| compound | symmetry | case | theory | ionization potential [eV] |
|---|---|---|---|---|
| rhombohedral lutetium bismuth oxide LuBiO3 | R-3 | (0001) surface | r²SCAN | 4.05 |
| Zn2VN3 | Cmc21 | (100) surface | r²SCAN | 5.43 |
| orthorhombic palladium selenide PdSe2 | Pnnm | (0 1 0) surface | r²SCAN | 5.03 |
| monoclinic Sr2GeI2 | P2_1/m | (0 0 1) surface | r2SCAN+rVV10 | 3.57 |
| orthorhombic Rb-K-Pt compound RbKPt | Pnma | (1 0 0) surface | r2SCAN+rVV10 | 2.36 |
| HfSnO4 | Pmc21 | (010) surface | r²SCAN | 7.85 |
| rhombohedral magnesium manganese oxide MgMnO3 | R-3 | (0001) surface | r2SCAN+U | 5.83 |
| tetragonal platinum selenide PtSe | P4_2/mmc | (1 0 1) surface | r²SCAN | 5.41 |
| tetragonal GdYH2O2 | P4/nmm | (2 0 1) surface | r²SCAN | 5.50 |
| Li5Al10Nb3V2N20 | P21 | (101) surface | r²SCAN | 4.29 |
| tetragonal TeSeO4 | P4_2/n | (1 1 0) surface | r2SCAN+rVV10 | 8.33 |
| trigonal barium magnesium manganese oxide BaMgMn2O6 | P-31m | (0001) surface | r²SCAN | 2.57 |